Simulation summary

clean monoclinic ZrO₂(001) slab, surface Zr atom (bonded to 4 O, and to 2 O of the adsorbate; 0.8 Å below the adsorbate-free surface's top heavy atom) beside reacted acetylacetone (enol) (split into C5H7O2 (on Zr) and H (on O)), areal coverage of 0.93 per square nanometer
functional: PBEsol ΔSCF on r2SCAN+rVV10 geometries
remark: its lab check passed, but had no case like this; the surface is metastable, as it has a lower form; other products may be lower; less sure for a transition metal in a compound
core-level Zr 3d5/2 binding-energy shift (relative to the substrate's own line): -0.02 eV